| crystal | symmetry | case | functional | lowest zone-center optical phonon frequency (negative if imaginary) [cm-1] |
|---|---|---|---|---|
| CoNi$_2$Cu | #160 | - | EAM (force field) | 94.89 |
| SnSi$_3$ | #156 | at 2 gigapascals | PET-OMat-S (machine-learned potential) | 65.48 |
| double perovskite Ba$_2$MgWO$_6$ | #225 | - | MACE-MPA-0 (machine-learned potential) | 115.0 |
| RhCd$_2$ | #123 | +1.6% equibiaxial strain in (001) | WC | 81.18 |
| RbGaCuP$_2$ | #115 | - | PET-MAD-S 1.6 (machine-learned potential) | 44.78 |
| LaHg$_2$ | #191 | - | PBEsol | 47.34 |
| HfZr$_3$S$_8$ | #121 | - | PBE | -56.86 |
| CaGa$_2$Si$_2$ | #99 | - | PET-OMat-S (machine-learned potential) | 40.02 |
| RbVMnO$_6$ | #74 | - | LDA | -466.1 |
| tetragonal LiYO$_2$ | #141 | - | MACE-MPA-0+D3(BJ) (machine-learned potential) | 52.15 |
| SrSn$_2$As$_2$ | #166 | - | MACE-MPA-0 (machine-learned potential) | 56.05 |
| LiTa$_2$O$_5$ | #63 | - | AM05 | 53.57 |